CaFe3O(PO4)3 (P21/m) by r2SCAN+U -> enthalpy of formation -2.4 eV atom⁻¹
BeSiN2 (P21/m) by DFT (PBE) -> enthalpy of formation -0.8 eV atom⁻¹
W2BP (Amm2), without spin polarization by DFT (PBE) -> atomic volume 13 Å³ per atom
MgMn2Ni3Si3 (Pnma) by r2SCAN meta-GGA -> enthalpy of formation -0.5 eV atom⁻¹
demicheleite-(Cl) (bismuth sulfide chloride) by HSE06 hybrid DFT -> computed bandgap energy 2.6 eV; vs experiment: band gap = 1.89 eV (SbSI type)
Bi3O4I (P4/mmm) by an optimally tuned hybrid (PBE-based, with a spin-orbit correction) -> computed lowest direct band gap minus fundamental band gap from the optimally tuned hybrid 0.27 eV
LuHf2N2 (P-3m1) by r2SCAN meta-GGA -> enthalpy of formation -1.5 eV atom⁻¹
RaAlSiH (P3m1) by r2SCANh -> computed Eg (direct) 1.71 eV, ρ_calc 5.21 g/cm³, energy relative to competing phases -57 meV/atom